Computed values

| Compound | Case | Functional | Remark | Electron affinity (EA) [eV] |
|---|---|---|---|---|
| CdSc₂Se₄ | sheet, bilayer, 0° twist, Se atop Sc | PBEsol | - | 4.31 |
| Sb₂Se₂Te | sheet, 2L, θ = 180°, Se atop Te | LDA | - | 4.85 |
| MoSeTe | sheet | r2SCAN | doubtful | 4.32 |
| PbCl₂ | sheet | PBEsol | - | 4.34 |
| BP | sheet, 2L, θ = 180°, B-over-hollow registry | LDA | - | 4.53 |
| WSeTe | sheet, two layers, turned 180°, Te over Se | rVV10 | doubtful | 4.64 |
| Bi2Te3 | sheet, two layers, turned 180°, Te over Te | RPBE+D3 | - | 4.31 |
| PbSe | sheet, two layers, turned 180°, Pb over a hollow | rev-vdW-DF2 | doubtful | 5.92 |
| ZrS₂ | sheet, bilayer, one layer rotated by 180°, S directly above S | r2SCAN | - | 5.43 |
| MoTe₂ | sheet | r2SCAN+rVV10 | - | 3.73 |
| InSbSe₂Te | sheet, 2L, twist angle 0°, Te aligned over a subsurface Se atom | r2SCAN | doubtful | 5.76 |
| PbSb₂Te₄ | sheet, bilayer, 0° twist, Te atop Sb | HSEsol | - | 4.40 |